DFT (r2SCAN) predicts that FeRh2Ir2 [No. 71] has an elastic constant (C11) of 513 GPa, an elastic constant (C12) of 197 GPa, an elastic constant (C13) of 134 GPa, an elastic constant (C22) of 424 GPa, an elastic constant (C23) of 222 GPa and an elastic constant (C33) of 511 GPa.
DFT (r2SCAN) predicts that Chevrel-phase Mo3Se4 has an elastic constant (C15) of -7.7 GPa.
DFT (r2SCAN) gives V2RuC [No. 166] an elastic constant (C11) of 507 GPa, an elastic constant (C12) of 151 GPa, an elastic constant (C13) of 155 GPa, an elastic constant (C33) of 526 GPa, an elastic constant (C44) of 84.7 GPa and an elastic constant (C14) of 43.2 GPa.
DFT (r2SCAN) gives Er2Ti2O7 [Fd-3m] an elastic constant (C11) of 379 GPa, an elastic constant (C12) of 127 GPa and an elastic constant (C44) of 107 GPa.
DFT (r2SCAN) gives PrAl3(BO3)4 [C2/c] an elastic constant (C46) of 11.4 GPa.
DFT (r2SCAN) gives Pd2Pt3Cu3 [No. 12] an elastic constant (C11) of 296 GPa, an elastic constant (C12) of 135 GPa, an elastic constant (C13) of 180 GPa, an elastic constant (C22) of 280 GPa, an elastic constant (C23) of 180 GPa and an elastic constant (C33) of 271 GPa.
DFT (r2SCAN) gives Ta9Nb2 [No. 12] an elastic constant (C46) of -2.2 GPa.
r²SCAN+rVV10 gives C18H18Cl2F4N2Pd [P-1] an elastic constant (C11) of 18.9 GPa, an elastic constant (C12) of 11.5 GPa, an elastic constant (C13) of 6.9 GPa, an elastic constant (C22) of 23.4 GPa, an elastic constant (C23) of 10.8 GPa and an elastic constant (C33) of 24.1 GPa.
DFT (r2SCAN) predicts that Ba2Cu(BO3)2 [C2/m] has an elastic constant (C11) of 70.4 GPa, an elastic constant (C12) of 56.3 GPa, an elastic constant (C13) of 42.2 GPa, an elastic constant (C22) of 278 GPa, an elastic constant (C23) of 63.6 GPa and an elastic constant (C33) of 131 GPa.
DFT (r2SCAN) gives BaSi2O4(OH)2·2H2O [P21/c] an elastic constant (C44) of 23.8 GPa, an elastic constant (C55) of 27.9 GPa, an elastic constant (C66) of 29.2 GPa, an elastic constant (C15) of -0.9 GPa, an elastic constant (C25) of 6.8 GPa and an elastic constant (C35) of -2.3 GPa.
r²SCAN+U gives CrVO4-type VPO4 [Cmcm] an elastic constant (C11) of 326 GPa, an elastic constant (C12) of 94.4 GPa, an elastic constant (C13) of 103 GPa, an elastic constant (C22) of 178 GPa, an elastic constant (C23) of 52.9 GPa and an elastic constant (C33) of 156 GPa.
DFT (r2SCAN) predicts that In3(PO4)2 [No. 220] has an elastic constant (C11) of 124 GPa, an elastic constant (C12) of 49.9 GPa and an elastic constant (C44) of 17.4 GPa.